First-principles data

We ran HSE06 on YCrGeO5 in Pbam and found that its calculated smallest direct band-gap energy Eg,dir is 4.87 eV, its mass per unit volume is 5.55 g/cm³ and its decomposition energy ΔEd (compound minus competing phases) is -4 meV/atom.